Calculated properties

Task: estimate the r²SCAN+rVV10 shifted to the HSE06 gap result for Hg3Te2IBr (C2/m).
Answer: calculated onset energy in excess of the band gap E_g 0.41 eV, direct absorption edge (α = 10 μm⁻¹) 2.87 eV, coefficient of direct absorption for 589 nm light 0.00 per μm and theoretical maximum power conversion efficiency of a 0.5 μm thick solar cell from direct absorption 11.6 %

Task: estimate the r²SCAN+U shifted to the HSE06 gap result for O6 Sr2 V1 Zr1 (P-1, triclinic).
Answer: calculated onset energy in excess of the band gap E_g 0.12 eV, direct absorption edge (α = 10 μm⁻¹) 4.31 eV, coefficient of direct absorption for 589 nm light 0.00 per μm and theoretical maximum power conversion efficiency of a 0.5 μm thick solar cell from direct absorption 9.4 %